Simulation summary

With transition-state theory on HSE06-D3(BJ)//r2SCAN+rVV10, we obtain for the reaction O-H* + WF6 → O-WF5* + HF (first ligand exchange) on hydroxylated monoclinic HfO2(001), with 7.6 bridging OH per nm² (1.06 nm² cell) (remark: r2SCAN+rVV10 missed its lab check on barriers; a barrierless path may exist; other bonds change too; the saddle may be that of another motion) a log10(r/s⁻¹) per free site from the gas at 1 Torr and 400 °C of 3.1, a log10 of the rate constant of crossing the barrier in s⁻¹ (from an intermediate, 100 °C) of -0.3, a log10 of the rate constant of crossing the barrier in s⁻¹ (from an intermediate, 200 °C) of 2.4, a log10 of the rate constant of crossing the barrier in s⁻¹ (from an intermediate, 300 °C) of 4.2 and a log10 of the rate constant of crossing the barrier in s⁻¹ (from an intermediate, 400 °C) of 5.4.

With transition-state theory on RPBE//r2SCAN+rVV10, we obtain for the reaction O-SiMe3* + HfCl4 → O-HfCl3* + SiMe3Cl (inhibitor's displacement; following O-H* + SiMe3(NMe2) → O-SiMe3* + HNMe2; the grafted Si is bonded to one O of the surface) on low-cristobalite SiO2(101) with 4.9 single silanol groups per square nanometre (1.63 nm² cell) (remark: not checked against measurements) a log10(rate/s⁻¹) per free site from the gas at 1 Torr, 100 °C of -39.3, a log10(rate/s⁻¹) per free site from the gas at 1 Torr, 200 °C of -31.2, a log10(rate/s⁻¹) per free site from the gas at 1 Torr, 300 °C of -25.9 and a log10(rate/s⁻¹) per free site from the gas at 1 Torr, 400 °C of -22.1.

Calculations on the etch step (*Si)2(*SiH)SiH + HBr(g) → (*Si)2(*SiH)SiBr + H2(g) (HBr replacing H) on (2×1) Si(100) with H on every dimer atom, one each (1.18 nm² cell) with transition-state theory on ωB97M-V//r2SCAN+rVV10 (remark: r2SCAN+rVV10 missed its lab check on barriers) yield a log10(rate/s⁻¹) per free site, from the gas at 1 Torr and 25 °C of -15.7, a log10(rate/s⁻¹) per free site, from the gas at 1 Torr and 250 °C of -7.6, a log10(rate/s⁻¹) per free site, from the gas at 1 Torr and 600 °C of -3.2, a log10(k/s⁻¹) from the adsorbed state at 25 °C of -8.9 and a log10(k/s⁻¹) from the adsorbed state at 250 °C of 0.2.

Calculations on the reaction In(CH3)3(g) → In(CH3)2* + CH3* (dissociative adsorption; In(CH3)2 goes to the P atom and CH3 to the In atom) at the two atoms of one dimer (bare In and bare P) on mixed-dimer (2×4) reconstruction of clean InP(001) (2.77 nm² cell) with transition-state theory on rev-vdW-DF2//r2SCAN+rVV10 (remark: r2SCAN+rVV10 missed its lab check on barriers) yield a log10(rate/s⁻¹) per free site from the gas at 1 Torr, 400 °C of 3.3, a log10(rate/s⁻¹) per free site from the gas at 1 Torr, 550 °C of 2.8, a log10(rate/s⁻¹) per free site from the gas at 1 Torr, 700 °C of 2.5, a log10(k/s⁻¹) from the adsorbed state at 400 °C of 10.2, a log10(k/s⁻¹) from the adsorbed state at 550 °C of 10.6 and a log10(k/s⁻¹) from the adsorbed state at 700 °C of 10.9.

Calculations on the reaction H2S(g) → SH* + H* (dissociative adsorption) at two bonded surface atoms (bare Ge and bare Ge) on otherwise H-terminated Ge(110) (1.36 nm² cell) with transition-state theory on HSE06-D3(BJ)//r2SCAN+rVV10 with a ωB97M-V cluster correction (remark: r2SCAN+rVV10 missed its lab check on barriers) yield a log10(rate/s⁻¹) per free site from the gas at 1 Torr, 300 °C of 2.2, a log10(rate/s⁻¹) per free site from the gas at 1 Torr, 400 °C of 2.2, a log10(rate/s⁻¹) per free site from the gas at 1 Torr, 500 °C of 2.2, a log10(k/s⁻¹) from the adsorbed state at 300 °C of 6.9, a log10(k/s⁻¹) from the adsorbed state at 400 °C of 7.7 and a log10(k/s⁻¹) from the adsorbed state at 500 °C of 8.4.

With transition-state theory on HSE06-D3(BJ)//r2SCAN+rVV10, we obtain for the etch step CF4(g) → CF3 (on 1 O) + F (on 1 Ti) (CF4 breaking its C-F bond) on bare anatase TiO2(101) (1.16 nm² cell) (remark: not checked against measurements) a log10(rate/s⁻¹) per free site, from the gas at 1 Torr and 25 °C of -39.3, a log10(rate/s⁻¹) per free site, from the gas at 1 Torr and 250 °C of -21.4, a log10(rate/s⁻¹) per free site, from the gas at 1 Torr and 600 °C of -11.6, a log10(k/s⁻¹) from the adsorbed state at 25 °C of -32.0 and a log10(k/s⁻¹) from the adsorbed state at 250 °C of -13.0.

Calculations on the ligand transfer F* + SiCl4 → Cl* + SiFCl3, which hands Cl to the added Hf atom (originally bonded to 6 F) on HfF4(100) with one added HfF4 unit (1.52 nm² cell) with transition-state theory on HSE06-D3(BJ)//r2SCAN+rVV10 (remark: r2SCAN+rVV10 missed its lab check on barriers) yield a log10(rate/s⁻¹) per free site, from the gas at 1 Torr and 150 °C of -2.2, a log10(rate/s⁻¹) per free site, from the gas at 1 Torr and 250 °C of -1.8, a log10(rate/s⁻¹) per free site, from the gas at 1 Torr and 350 °C of -1.5, a log10(k/s⁻¹) from the adsorbed state at 150 °C of 3.3, a log10(k/s⁻¹) from the adsorbed state at 250 °C of 4.8 and a log10(k/s⁻¹) from the adsorbed state at 350 °C of 5.9.

Calculations on the ligand transfer F* + SiCl4 → Cl* + SiFCl3, which hands Cl to the added Al atom (originally bonded to 5 F; already with 1 Cl in place of as many F) on α-AlF3(01-12) with one added AlF3 unit (1.92 nm² cell) with transition-state theory on r2SCAN+rVV10 (remark: this method missed its lab check on barriers; a lower path may exist; the barrier may be largely the molecule's release from another site) yield a log10(rate/s⁻¹) per free site, from the gas at 1 Torr and 150 °C of -6.3, a log10(rate/s⁻¹) per free site, from the gas at 1 Torr and 250 °C of -4.8, a log10(rate/s⁻¹) per free site, from the gas at 1 Torr and 350 °C of -3.7, a log10(k/s⁻¹) from the adsorbed state at 150 °C of -1.9, a log10(k/s⁻¹) from the adsorbed state at 250 °C of 0.9 and a log10(k/s⁻¹) from the adsorbed state at 350 °C of 2.8.

Calculations on the etch step (*Ge)Ge(OH)3 + H2O(g) → *GeH + Ge(OH)4(g) (H2O breaking the last Ge-Ge back bond; once the site has reacted with 2 H2O) on Si0.5Ge0.5(100) 2×1 with a single H bonded to each dimer atom (1.22 nm² cell) with transition-state theory on r2SCAN+rVV10 (remark: this method missed its lab check on barriers; one random arrangement of the alloy) yield a log10(rate/s⁻¹) per free site, from the gas at 1 Torr and 25 °C of -18.7, a log10(rate/s⁻¹) per free site, from the gas at 1 Torr and 250 °C of -10.0, a log10(rate/s⁻¹) per free site, from the gas at 1 Torr and 600 °C of -5.3, a log10(k/s⁻¹) from the adsorbed state at 25 °C of -15.5, a log10(k/s⁻¹) from the adsorbed state at 250 °C of -3.9 and a log10(k/s⁻¹) from the adsorbed state at 600 °C of 2.2.

With transition-state theory on r2SCAN+rVV10, we obtain for the reaction Si2H6(g) → Si2H5* + H* (dissociative adsorption) at the two atoms of one dimer (bare Si and bare Si) on clean Si(001)-2×1 having a lone antimony atom in the subsurface position just under the site (2.36 nm² cell) (remark: this method missed its lab check on barriers; its electronic state is in doubt) a log10(rate/s⁻¹) per free site from the gas at 1 Torr, 400 °C of 3.0, a log10(rate/s⁻¹) per free site from the gas at 1 Torr, 600 °C of 2.7, a log10(rate/s⁻¹) per free site from the gas at 1 Torr, 800 °C of 2.6, a log10(rate/s⁻¹) per free site from the gas at 1 Torr, 1000 °C of 2.5, a log10(k/s⁻¹) from the adsorbed state at 400 °C of 9.8 and a log10(k/s⁻¹) from the adsorbed state at 600 °C of 10.3.

With transition-state theory on HSE06-D3(BJ)//r2SCAN+rVV10, we obtain for the etch step (*N)3Si(NH2) + HF(g) → (*N)2SiF(NH2) + *NH (HF breaking the Si-N back bond, with a neighbouring group of the surface as the proton's relay) on β-Si3N4(10-10) with a mixed termination of 4.5 NH2 nm⁻² and 4.5 NH nm⁻² (1.32 nm² cell) (remark: r2SCAN+rVV10 missed its lab check on barriers) a log10(r/s⁻¹) for barrier crossing per vacant site from the gas at 1 Torr and 250 °C of -9.1, a log10(r/s⁻¹) for barrier crossing per vacant site from the gas at 1 Torr and 600 °C of -4.3, a log10(k/s⁻¹) for barrier crossing from the adsorbed state at 25 °C of -22.2, a log10(k/s⁻¹) for barrier crossing from the adsorbed state at 250 °C of -7.2 and a log10(k/s⁻¹) for barrier crossing from the adsorbed state at 600 °C of 0.8.

With transition-state theory on HSE06-D3(BJ)//r2SCAN+rVV10, we obtain for the reaction Ge2H6(g) → GeH3* + GeH3* (dissociative adsorption; GeH3 goes to the Ga atom and GeH3 to the Si atom) at the two atoms of one dimer (bare Si and bare Ga) on H-terminated Si(001)-(2×1) except at the reaction site (2.36 nm² cell) (remark: r2SCAN+rVV10 missed its lab check on barriers) a log10(rate/s⁻¹) per free site from the gas at 1 Torr, 400 °C of 1.9, a log10(rate/s⁻¹) per free site from the gas at 1 Torr, 600 °C of 2.0, a log10(rate/s⁻¹) per free site from the gas at 1 Torr, 800 °C of 2.1, a log10(rate/s⁻¹) per free site from the gas at 1 Torr, 1000 °C of 2.2, a log10(k/s⁻¹) from the adsorbed state at 400 °C of 7.8 and a log10(k/s⁻¹) from the adsorbed state at 600 °C of 9.0.

Calculations on the etch step *AsH + HF(g) → F (on 2 Ga) + *AsH-H (HF splitting its H-F bond) on GaAs(100)-(2×2), ending in As dimers with one H each (1.28 nm² cell) with transition-state theory on ωB97M-V//r2SCAN+rVV10 (remark: not checked against measurements) yield a log10(rate/s⁻¹) per free site, from the gas at 1 Torr and 25 °C of -8.2, a log10(rate/s⁻¹) per free site, from the gas at 1 Torr and 250 °C of -3.5, a log10(rate/s⁻¹) per free site, from the gas at 1 Torr and 600 °C of -0.9, a log10(k/s⁻¹) from the adsorbed state at 25 °C of -3.6, a log10(k/s⁻¹) from the adsorbed state at 250 °C of 2.8 and a log10(k/s⁻¹) from the adsorbed state at 600 °C of 6.3.

With transition-state theory on r2SCAN+rVV10, we obtain for the etch step *AlF + *NH + HCl(g) → *AlF-Cl + *NH-H (HCl splitting its H-Cl bond over AlF and NH) on AlN(10-10) surface passivated with one fluorine atom on every top-layer aluminum and one hydrogen atom on every top-layer nitrogen (0.93 nm² cell) (remark: not checked against measurements) a log10(r/s⁻¹) for barrier crossing per vacant site from the gas at 1 Torr and 25 °C of -28.3, a log10(r/s⁻¹) for barrier crossing per vacant site from the gas at 1 Torr and 250 °C of -15.3, a log10(r/s⁻¹) for barrier crossing per vacant site from the gas at 1 Torr and 600 °C of -8.3, a log10(k/s⁻¹) for barrier crossing from the adsorbed state at 25 °C of -25.7, a log10(k/s⁻¹) for barrier crossing from the adsorbed state at 250 °C of -10.0 and a log10(k/s⁻¹) for barrier crossing from the adsorbed state at 600 °C of -1.6.

Calculations on the reaction N-GaMe2* + H → N-GaMe(CH2)* + H2 (hydrogen abstraction by a radical; following N-H* + GaMe3 → N-GaMe2* + CH4; the grafted Ga is bonded to one N and one NH2 of the surface) on GaN(10-10), with one NH2 on each top Ga and one H on each top N (0.99 nm² cell) with transition-state theory on RPBE//r2SCAN+rVV10 (remark: not checked against measurements) yield a log10(rate/s⁻¹) per free site from the gas at 1 Torr, 100 °C of 3.1, a log10(rate/s⁻¹) per free site from the gas at 1 Torr, 200 °C of 3.5, a log10(rate/s⁻¹) per free site from the gas at 1 Torr, 300 °C of 3.8 and a log10(rate/s⁻¹) per free site from the gas at 1 Torr, 400 °C of 4.0.

Calculations on the etch step *AlCl + *OH + HCl(g) → *AlCl-Cl + H2O(g) (HCl turning OH into H2O) on chlorinated α-Al2O3(0001), with 5.1 terminal Cl and 5.1 bridging OH per nm² (1.37 nm² cell) with transition-state theory on HSE06-D3(BJ)//r2SCAN+rVV10 (remark: not checked against measurements) yield a log10(rate/s⁻¹) per free site, from the gas at 1 Torr and 25 °C of -18.5, a log10(rate/s⁻¹) per free site, from the gas at 1 Torr and 250 °C of -9.7, a log10(rate/s⁻¹) per free site, from the gas at 1 Torr and 600 °C of -4.9, a log10(k/s⁻¹) from the adsorbed state at 25 °C of -11.6 and a log10(k/s⁻¹) from the adsorbed state at 250 °C of -1.5.